Simulation summary

AlMnF$_5$ (Cmcm) by HSE06 -> max. abs. magnetic moment per Mn atom (within atomic spheres) 4.20 Bohr magnetons [lab value: AlMnF5 (phase not stated): ordered moment 4.05 μB (for Mn, 1.2 K)]
Cs3TlMn2Br9 (P-3m1) by HSE06 -> max. abs. magnetic moment per Mn atom (within atomic spheres) 4.47 Bohr magnetons, max. abs. magnetic moment per Tl atom (within atomic spheres) 0.16 Bohr magnetons
ludwigite (Mg$_2$FeO$_5$B) by HSE06 -> max. abs. magnetic moment per Fe atom (within atomic spheres) 4.02 Bohr magnetons, max. abs. magnetic moment per O atom (within atomic spheres) 0.25 Bohr magnetons
NiTaTe$_2$ (P3m1) by HSE06 -> max. abs. magnetic moment per Ta atom (within atomic spheres) 0.40 Bohr magnetons
Ag4NiF7 (P-1) by HSE06 -> max. abs. magnetic moment per Ni atom (within atomic spheres) 1.75 Bohr magnetons
Ra$_2$CmMoO$_6$ (I4/mmm) by HSE06 -> maximum magnitude of the sphere-integrated Cm moment 6.35 Bohr magnetons, max. abs. magnetic moment per Mo atom (within atomic spheres) 0.50 Bohr magnetons
RhCu$_2$TeO$_6$ (P-1) by HSE06 -> max. abs. magnetic moment per Cu atom (within atomic spheres) 0.55 Bohr magnetons
CoGeF$_6$ (R-3) by HSE06 -> max. abs. magnetic moment per Co atom (within atomic spheres) 2.67 Bohr magnetons
C22H19CuN3O5S (P1) by HSE06 -> max. abs. magnetic moment per Cu atom (within atomic spheres) 0.71 Bohr magnetons
AgO$_2$F (P2$_1$) by HSE06 -> max. abs. magnetic moment per O atom (within atomic spheres) 0.51 Bohr magnetons
FeZnKF$_6$ (Imma) by HSE06 -> max. abs. magnetic moment per Fe atom (within atomic spheres) 4.11 Bohr magnetons
Co$_2$K$_6$O$_7$ (P2$_1$/c) by HSE06 -> max. abs. magnetic moment per Co atom (within atomic spheres) 3.01 Bohr magnetons, max. abs. magnetic moment per O atom (within atomic spheres) 0.43 Bohr magnetons
langasite-type Pb$_3$Mn$_3$TeO$_{14}$P$_2$ by HSE06 -> max. abs. magnetic moment per Mn atom (within atomic spheres) 4.08 Bohr magnetons
KVH$_2$P$_2$O$_6$ (Cmc2$_1$) by HSE06 -> max. abs. magnetic moment per V atom (within atomic spheres) 1.56 Bohr magnetons
C$_3$H$_8$CuN$_2$O$_4$ (P2$_1$/c) by HSE06 -> max. abs. magnetic moment per Cu atom (within atomic spheres) 0.72 Bohr magnetons
MoNaK$_2$F$_6$ (Fm-3m) by HSE06 -> max. abs. magnetic moment per Mo atom (within atomic spheres) 1.72 Bohr magnetons
Os$_2$NaCs$_3$O$_9$ (P6$_3$/mmc) by HSE06 -> max. abs. magnetic moment per Os atom (within atomic spheres) 0.36 Bohr magnetons, max. abs. magnetic moment per O atom (within atomic spheres) 0.13 Bohr magnetons
Mn$_3$CuCl$_8$ (C2/m) by HSE06 -> max. abs. magnetic moment per Mn atom (within atomic spheres) 4.49 Bohr magnetons, max. abs. magnetic moment per Cu atom (within atomic spheres) 0.70 Bohr magnetons, max. abs. magnetic moment per Cl atom (within atomic spheres) 0.12 Bohr magnetons
AgBiCoF6 (P-31c) by HSE06 -> max. abs. magnetic moment per Co atom (within atomic spheres) 2.66 Bohr magnetons
VCdCsCl$_6$ (C2) by HSE06 -> max. abs. magnetic moment per V atom (within atomic spheres) 1.75 Bohr magnetons
MnTaVO6 (P-31c) by HSE06 -> max. abs. magnetic moment per Mn atom (within atomic spheres) 4.24 Bohr magnetons
CuSrP$_2$O$_7$ (P2$_1$/c) by HSE06 -> max. abs. magnetic moment per Cu atom (within atomic spheres) 0.78 Bohr magnetons
VMnNaCl$_6$ (P-31c) by HSE06 -> max. abs. magnetic moment per Mn atom (within atomic spheres) 4.51 Bohr magnetons, max. abs. magnetic moment per V atom (within atomic spheres) 1.77 Bohr magnetons
rutile VO2 (P42/mnm) by HSE06 -> max. abs. magnetic moment per V atom (within atomic spheres) 0.83 Bohr magnetons
Rh$_4$Co$_3$O$_{12}$ (Im-3) by HSE06 -> max. abs. magnetic moment per Co atom (within atomic spheres) 1.76 Bohr magnetons, max. abs. magnetic moment per Rh atom (within atomic spheres) 0.39 Bohr magnetons, max. abs. magnetic moment per O atom (within atomic spheres) 0.11 Bohr magnetons
V$_7$Sb$_3$O$_{24}$ (P1) by HSE06 -> max. abs. magnetic moment per V atom (within atomic spheres) 1.43 Bohr magnetons
MnEuSrO$_4$ (I4mm) by HSE06 -> max. abs. magnetic moment per Eu atom (within atomic spheres) 6.26 Bohr magnetons, max. abs. magnetic moment per Mn atom (within atomic spheres) 3.14 Bohr magnetons
BaSmCuO$_5$B (P4bm) by HSE06 (remark: 4f moments left out) -> max. abs. magnetic moment per Cu atom (within atomic spheres) 0.68 Bohr magnetons
Cu$_3$BrCl$_3$ (P6$_3$/m) by HSE06 -> max. abs. magnetic moment per Cu atom (within atomic spheres) 0.24 Bohr magnetons
Magnéli phase V$_7$O$_{13}$ by HSE06 -> max. abs. magnetic moment per V atom (within atomic spheres) 1.43 Bohr magnetons, max. abs. magnetic moment per O atom (within atomic spheres) 0.10 Bohr magnetons
ZnMnF4 (Cc) by HSE06 -> max. abs. magnetic moment per Mn atom (within atomic spheres) 4.25 Bohr magnetons
RhAlO$_2$ (P6$_3$/mmc) by HSE06 -> max. abs. magnetic moment per Rh atom (within atomic spheres) 0.26 Bohr magnetons